HSE06 on r2SCAN geometries run on cubic BN (F-43m) containing 2.7×10²¹ cm⁻³ substitutional Mg on B sites (3.12% site fraction), neutral dopants on a regular lattice, r2SCAN cell of the dopant-free crystal, SOC off (remark: not checked against measurements; its carriers are neither clearly free nor bound) finished: doping-induced conduction band edge shift (aligned at the host cores) = 0.022 eV, CBM spectral weight = 97 %, CBM weight on Mg = 2.3 %
LAK on r2SCAN geometries run on Zn2SnO4 (P4122):Mo_Zn 12.5%, 3.1×10²¹ cm⁻³, dopants: neutral and periodic, site neighbors: 6 O, lattice: undoped r2SCAN, SOC: off (remark: not checked against measurements) finished: doping-induced conduction band edge shift (aligned at the host cores) = -0.020 eV, CBM spectral weight = 97 %, CBM weight on Mo = 2.2 %, CB edge exchange splitting (minority spin minus majority spin) = 0.060 eV
HSE06 on r2SCAN geometries run on diamond:Ga (Fd-3m host, 0.781% Ga occupancy of the C sites, 1.4×10²¹ dopants per cm³), neutral dopants on a regular lattice, r2SCAN cell of the dopant-free crystal, SOC off (remark: not checked against measurements; its carriers are neither clearly free nor bound) finished: doping-induced conduction band edge shift (aligned at the host cores) = 0.041 eV, CBM spectral weight = 97 %, CBM weight on Ga = 1.7 %
r2SCAN run on SiGe:Mn (F-43m, [Mn] = 1.5×10²¹ cm⁻³, 6.25% of the Ge sublattice), long-range-ordered alloy, regularly spaced neutral dopants, constrained to the pristine r2SCAN cell, no SO coupling (remark: not checked against measurements; its carriers are neither clearly free nor bound) finished: doping-induced conduction band edge shift (aligned at the host cores) = 0.045 eV, CBM spectral weight = 68 %, CBM weight on Mn = 23 %, CB edge exchange splitting (minority spin minus majority spin) = -0.366 eV